- MnIr5Sn6 [P-62m], close pair: PBEsol density of states within about 0.4 eV of the Fermi level 0.558 states/eV per atom, spin polarisation near the Fermi level -18.21 %, net spin moment of the cell 5.704 μB, largest spin moment on one atom 3.153 μB, interaction energy of the pair (negative for attraction) 0.298 eV
- FeSi₂ (iron disilicide) [P4/mmm, #123], In_{Si}, substituted fraction x = 1/16: HSE06 density of states within about 0.4 eV of the Fermi level 0.082 states/eV per atom
- C₆Ge₂Si₅Sn₃ [P1, #1], P_{C} (site 4 of 6), substituted fraction x = 1/12: LDA (remark: doubtful: the cells may differ in a second way, such as a distortion that only some of them made, so their differences needn't come from the stated change) density of states within about 0.4 eV of the Fermi level 0.177 states/eV per atom
- AuRu₂Y₃ [P4/mmm, #123]: LDA density of states within about 0.4 eV of the Fermi level 0.528 states/eV per atom
- Cr₁₂FeRu₂ [I4/m, #87]: TM density of states within about 0.4 eV of the Fermi level 1.032 states/eV per atom, spin polarisation near the Fermi level 1.89 %, largest spin moment on one atom 1.983 μB
- ZrPtSe2Te2 [P-3m1], neutral Pt vacancy, 24-atom cell: HISS density of states within about 0.4 eV of the Fermi level 0.194 states/eV per atom
- Rh5In7 [I4mm]: r2SCAN+SOC density of states within about 0.4 eV of the Fermi level 0.559 states/eV per atom
- Y4Se3S [Pm-3m], neutral S vacancy, 32-atom cell: r2SCAN density of states within about 0.4 eV of the Fermi level 0.488 states/eV per atom
- Ca2Pt3AlGe4 [P-4m2], neutral Pt vacancy (5-fold site), 30-atom cell: PBEsol density of states within about 0.4 eV of the Fermi level 0.400 states/eV per atom
- PtSe₃TaTe [Cm, #8], Nb_{Ta}, 25% Nb doping: optB88-vdW density of states within about 0.4 eV of the Fermi level 0.481 states/eV per atom
- AuSeTl [C2/m, #12], P_{Se}, substituted fraction x = 1/12: r2SCAN density of states within about 0.4 eV of the Fermi level 0.157 states/eV per atom
- BiTi₆Zn [P-6m2, #187], Sb_{Bi}, substituted fraction x = 1/6: r2SCAN+SOC (remark: doubtful: the average over energy may be far from the value at the Fermi level itself, and can even change the other way) density of states within about 0.4 eV of the Fermi level 1.084 states/eV per atom
- Cu₃NiPt [C2, #5]: PBEsol density of states within about 0.4 eV of the Fermi level 0.959 states/eV per atom
- Ca₂Pd₃Sb [P6₃/mmc, #194]: r2SCAN density of states within about 0.4 eV of the Fermi level 0.482 states/eV per atom
- MgRh6SiAs3 [P-6m2], Cd substituting for Mg, 25% Cd: r2SCAN-L density of states within about 0.4 eV of the Fermi level 0.468 states/eV per atom
- NbNiRu₂ [P4/mmm, #123], Ta_{Nb}, substituted fraction x = 1/8: r2SCAN+SOC density of states within about 0.4 eV of the Fermi level 0.778 states/eV per atom
- Hf₆N₇Zr [C2/m, #12]: TM density of states within about 0.4 eV of the Fermi level 0.312 states/eV per atom
- Pt3NiCuAl3 [R3], neutral Pt-on-Al antisite, 32-atom cell: PBEsol density of states within about 0.4 eV of the Fermi level 0.410 states/eV per atom
- Ni₃Sb [Pm-3n, #223], v_{Sb}[0], supercell of 32 atoms: r2SCAN+rVV10 (remark: doubtful: the average over energy may be far from the value at the Fermi level itself, and can even change the other way) density of states within about 0.4 eV of the Fermi level 1.305 states/eV per atom
- AsPdSr [P6₃/mmc, #194], Ag_{Pd}, substituted fraction x = 1/8: r2SCAN (remark: doubtful) density of states within about 0.4 eV of the Fermi level 0.548 states/eV per atom
- In₂SbSe [P4/mmm, #123], Sn_{In} (next to 2 Sb and 4 Se), substituted fraction x = 1/16: PBEsol density of states within about 0.4 eV of the Fermi level 0.334 states/eV per atom
- InMgYZn₂ [F222, #22]: PBEsol density of states within about 0.4 eV of the Fermi level 0.468 states/eV per atom
- Hf₂Te₈TiZr, v_{Hf}[0] in a sheet, supercell of 36 atoms: AM05 density of states within about 0.4 eV of the Fermi level 0.409 states/eV per atom
- PRh₃Y [I4mm, #107], Pᵢ[0], supercell of 25 atoms: GAM density of states within about 0.4 eV of the Fermi level 0.526 states/eV per atom